Simulation summary

At the EAM (force field) level, the Mg-Ti-Pt compound MgTi<sub>2</sub>Pt<sub>9</sub> (#123) shows a K<sub>0</sub> of 210 GPa.

At the r2SCAN+rVV10 level, TiMnInC (P63mc) shows a total magnetic moment per atom of 0.79 μ_B/atom.

At the SevenNet-l3i5+D3(BJ) (machine-learned potential) level, InScO<sub>3</sub> (indium scandium oxide) (#160) shows a K<sub>0</sub> of 151 GPa.

According to HSE06, BaSc<sub>2</sub>Se<sub>4</sub>O<sub>12</sub> (#2) has a calculated E<sub>gap</sub> of 5.64 eV.

According to revM06, Bi<sub>3</sub>SbS<sub>3</sub> (#11) (+1% (100) biaxial strain) has a calculated E<sub>gap</sub> of 2.29 eV.

At the PBEsol+DMFT level, the Mn-Pt-Pd-Cu compound MnPtPdCu (#216) (remark: not the ground state) shows a maximum dynamically screened moment of a d shell in the paramagnetic state of 3.987 Bohr magnetons and a maximum instantaneous local moment of a d shell of 4.084 Bohr magnetons.

At the MS2 level, Pb<sub>2</sub>MgZnS<sub>4</sub> (lead magnesium zinc sulfide) (#6) (remark: doubtful: it includes the strain energy of another functional's geometry) shows a heat of formation of -0.76 eV per atom.

According to PBEsol, Mn<sub>4</sub>HgO<sub>5</sub> (manganese mercury oxide) (#87) (ISPIN = 1) has an electronic DOS in a window of about ±0.4 eV centered on the Fermi energy of 1.534 states/eV per atom and an energy referenced to the solution from a ferromagnetic initial guess of 1347 meV per Mn atom.